DFT results

SevenNet-l3i5 (machine-learned potential) predicts that AlGaMn in P4₂/mmc has a frequency of the lowest Γ-point optical mode (negative values denote imaginary frequencies) of 97.06 cm⁻¹. MS-B86bl predicts that Sn₂TiTe₆ in R3̄ (R3̄ chemical order, 33% hetero-pairs) (remark: doubtful: it includes the strain energy of another functional's geometry) has an E_f of -0.27 eV per atom. PBEsol predicts that FeCo8 in I4/mmm (+2% uniaxial strain along [100], other dimensions held) has an average DOS within approximately ±0.2 eV of the Fermi level of 1.061 states/eV per atom, a spin polarization ratio near the Fermi energy of -70.72 %, a highest spin moment of any atom of 2.579 μB and a uniaxial normal stress (compression negative) of 7.451 GPa. SevenNet-l3i5 (machine-learned potential) gives Fe₂MnNb₃ in P4/mmm an E_f of -0.13 eV per atom. BLYP+D3 predicts that KClF₆ in R3̄m (ε_biax = +1.6% in the (112̄0) plane) (remark: doubtful) has an average electron effective mass of 1.54 m0. r²SCAN-L gives RbTlCu2H4 in F-43m a directional harmonic mean hole mass ⟨1/m_h*⟩⁻¹ of 0.457 m0. MACE-MPA-0 (machine-learned potential) gives Mn₃CrS₆ in R3̄ an E_f of -0.62 eV per atom. HSE06 predicts that TaRuCoGa in F-43m (+2% biaxial strain in the (111) plane) has a theoretical energy band gap of 0.00 eV. vdW-DF-cx predicts that C₄H₁₂Al₂B₁₂Cl₁₂ in P2₁/c (3 GPa) has a theoretical energy band gap of 3.03 eV. r2SCAN predicts that Co2Pt2Ni3Al7 in P4/mmm (on the lattice of Ir2Pt2Ni3Al7) has an avg. NN distance r_NN of 2.539 Å and a mean distance between the cobalt site and the 14 closest atoms of 2.698 Å. MACE-MPA-0 (machine-learned potential) predicts that Ta6FeSb2 in P-62m has an E_f of -0.03 eV per atom. HSE12 predicts that Co₂BaSi in P6₃/mmc (ε_biax = -1.2% in the (0001) plane) has a magnetic moment per atom of 0.94 μB/atom. r2SCAN gives SnNiAu₃Pt₃ in Amm2 a crystallographic density D_x of 17.27 g/cm³, an avg. NN distance r_NN of 2.760 Å, a lattice parameter a of 3.909 Å, a unit-cell edge length b of 8.076 Å, a unit cell dimension c of 8.243 Å and a mean distance between the gold site and the 12 closest atoms of 2.855 Å. GLLB-SC gives GaAl₅P₅As in Pmm2 (sheared by +2.25% between the [001] and [010] axes) an average electron effective mass of 0.34 m0. r2SCAN predicts that PtNiNb in Pma2 has an average volume per atom of 14.7 A^3/atom. r²SCAN+D3(BJ) gives GaZnCuO₃ in P3m1 (using the CuZnAlO₃ cell parameters) an avg. NN distance r_NN of 2.003 Å and a mean distance between the gallium site and the 6 closest atoms of 1.981 Å.